DFT results

HfMoZn4 in #216; DFT (PBEsol); resistivity at 300 K 40 μΩ cm